DFT results

The reaction Ru(EtCp)2 → C14H17Ru* + H* (by C-H scission; Ru(EtCp)2 = bis(ethylcyclopentadienyl)ruthenium) at a full inhibitor layer of hexanethiol (bound by HexSH → C6H13S* + ½ H2; 6.1 per nm²), less one molecule per cell, on bare Cu(111) (1.48 nm² cell) was studied in r2SCAN+rVV10 (remark: an unconfirmed saddle; the inhibitors move aside, over an unknown barrier), where its Bader charge of the reacting Cu atom at the transition state equals 0.20 e, its Bader charge of the reacting C atom at the transition state equals -0.18 e and its Bader charge of the reacting H atom at the transition state equals -0.14 e.